Mg2SeTe (R-3m), neutral Mg interstitial, 52-atom cell by AM05 (remark: doubtful) => net spin moment of the cell 0.000 μB
Cs2PoI6 (Fm-3m), (111) face, 13.5 Å film by DFT-HSE06 => ionization potential 6.49 eV
β-GaSe, B_Se center, 1 in 16 by vdW-DF (remark: doubtful: the moment doesn't fit the electron count, so bands are partly filled on this k-mesh) => net spin moment of the cell 0.746 μB, largest spin moment on one atom 0.105 μB
Au2Cu3 (Immm), (110) face, 8.6 Å film by SG4 => density of states within about 0.2 eV of the Fermi level 0.333 states/eV per atom
CaAu2In (P63/mmc) by DFT-PBEsol => calculated band gap 0.00 eV
ordered NbW0.5Mo0.5C2 (P3m1) by DFT-r2SCAN => energy of formation -0.23 eV per atom
Ag5Sn (Cmmm), (100) face, 8.4 Å film by DFT-PBEsol => surface energy 0.97 J/m²
RuPt4Pd (P4/mmm) by DFT-r2SCAN => lattice constant a 2.748 Å, lattice constant c 11.84 Å
ordered Zn0.5Hg0.5S0.75Se0.25 (Pm) by SevenNet-l3i5 (machine-learned potential) => elastic Debye temperature 199.7 K
GaBNP, 2D sheet by DFT-PBEsol => calculated widest gap near the Fermi level 1.336 eV, calculated gap between filled and empty levels 1.336 eV
CsCaMnCl6 (C2), Cl_i^{×} center, 27-atom cell, from the pure elements by AM05 (remark: doubtful: it includes the strain energy of another functional's geometry) => defect formation energy -0.58 eV
La6SbTe3S2 (C2/m) by DFT-HSE06 => density of states within about 0.4 eV of the Fermi level 0.399 states/eV per atom
VMoPt4Si6 (Pm), neutral Si vacancy (site 1 of 6), 24-atom cell by DFT-r2SCAN => mean outward shift of the defect site's first shell of neighbours -0.010 Å, largest shift of a host atom 0.272 Å
Fe2Co5Ni2Pd3 (C2/m) by DFT-PBEsol => density 9.934 g/cm³, mean distance to the nearest neighbour 2.455 Å, lattice constant a 10.78 Å, lattice constant b 3.651 Å, lattice constant c 8.003 Å, β of the conventional cell 116.5 °
Ca2CdBi2 (Cmc21), (010) face, 17.5 Å film by vdW-DF3-opt1 => calculated smallest direct gap 0.237 eV
HfZr5N5 (C2/m), (100) face, 4.8 Å film by BEEF-vdW => density of states within about 0.2 eV of the Fermi level 0.611 states/eV per atom